Computed values

IrTa$_{2}$C$_{2}$ (I4/mmm) by GGA-PBEsol -> G 154 GPa, elastic modulus 397 GPa
Ta3Re2Au2 (I4/mmm) by r²SCAN -> G 110 GPa, elastic modulus 289 GPa
LiHf2N3 (Immm) by r²SCAN -> G 140 GPa, elastic modulus 340 GPa
ZnIr2S4 (C2/m) by r²SCAN -> G 35 GPa, elastic modulus 95 GPa
In$_{2}$Sc$_{6}$N$_{5}$ (P6$_{3}$/mmc) by r²SCAN -> G 87 GPa, elastic modulus 217 GPa
GaInMgS$_{4}$ (P4$_{1}$22) by r²SCAN -> G 38 GPa, elastic modulus 98 GPa
GaSc$_{2}$ZnCuO$_{6}$ (C2/m) by r²SCAN -> G 53 GPa, elastic modulus 144 GPa
Be4CdPo4Te (I-4) by r²SCAN -> G 28 GPa, elastic modulus 71 GPa